Computed values

SnCo3Ge2 [P6/mmm]
functional: r2SCAN
lowest optical phonon at the zone centre (negative if imaginary): 101.3 cm⁻¹

Ti [P6/mmm], +0.75% uniaxial strain along [0001]
functional: GFN1-xTB (tight binding)
lowest optical phonon at the zone centre (negative if imaginary): -46.04 cm⁻¹

SrRuO3 [No. 140], uniaxially strained by +2% along [001], zero transverse strain
functional: MACE-MPA-0 (machine-learned potential)
lowest optical phonon at the zone centre (negative if imaginary): -61.37 cm⁻¹

Cs2AuBr [No. 63]
functional: PET-MAD-S 1.6 (machine-learned potential)
lowest optical phonon at the zone centre (negative if imaginary): 13.13 cm⁻¹

Al2AsSb [No. 156], under biaxial strain of -2.4% in the (10-10) plane
functional: PBEsol
lowest optical phonon at the zone centre (negative if imaginary): 41.14 cm⁻¹
mean lattice thermal conductivity at 300 K: 21.67 W/(m K)
lattice thermal conductivity across the c axis at 300 K: 24.82 W/(m K)
mean lattice thermal conductivity at 300 K with a single isotope of each element: 21.90 W/(m K)

Hf4AuC2S [No. 187]
functional: MACE-MPA-0 (machine-learned potential)
lowest optical phonon at the zone centre (negative if imaginary): 50.91 cm⁻¹

Zr2GaP [No. 166]
functional: PBEsol
lowest optical phonon at the zone centre (negative if imaginary): 159.3 cm⁻¹

MgLa2SiO6 [No. 87], under biaxial strain of -1.2% in the (001) plane
functional: r2SCAN
lowest optical phonon at the zone centre (negative if imaginary): 50.35 cm⁻¹
mean electronic relative permittivity: 4.376
long-wavelength refractive index (mean over directions): 2.092
birefringence (extraordinary less ordinary index): 0.037

Ca2SnO4 [No. 11], pressurized to 4 GPa
functional: r2SCAN
lowest optical phonon at the zone centre (negative if imaginary): -140.3 cm⁻¹
mean electronic relative permittivity: 3.361
long-wavelength refractive index (mean over directions): 1.833

InAl2P3 [No. 44], pressurized to 1 GPa
functional: PBEsol
lowest optical phonon at the zone centre (negative if imaginary): 86.96 cm⁻¹
mean lattice thermal conductivity at 300 K: 28.79 W/(m K)
mean lattice thermal conductivity at 300 K with a single isotope of each element: 28.85 W/(m K)

Bi4Sb2S3 [No. 164], under biaxial strain of +0.75% in the (0001) plane
functional: HSE06+D3
lowest optical phonon at the zone centre (negative if imaginary): -64.86 cm⁻¹

Pt7Ni2 [No. 162], under biaxial strain of +2.4% in the (11-20) plane
functional: SevenNet-0 (machine-learned potential)
lowest optical phonon at the zone centre (negative if imaginary): 37.00 cm⁻¹